First-principles data

the reaction CH3NH* → CH3N* + H* on Mo(110)
functional: RPBE//rev-vdW-DF2
forward barrier Ea,fwd, referenced to the adsorbed reactant: 0.43 eV

reaction Ru(C2H5)Cp(CO)2* → Ru(CH3CH)Cp(CO)2* + H* on Ru(0001) precovered with 10.1 O per nm², 1.59 nm² cell
functional: RPBE//rev-vdW-DF2
remark: the barrier may be too high, as the path starts above the reactants' lowest state; the reactant is unbound in this method, so this means little
forward barrier Ea,fwd, referenced to the adsorbed reactant: 1.34 eV

CH3CHOH(ads) → CH3COH(ads) + H(ads) on the Rh(111) surface
functional: optB88-vdW//rev-vdW-DF2
remark: the same calculation in rev-vdW-DF2 missed its lab check
forward barrier Ea,fwd, referenced to the adsorbed reactant: 0.47 eV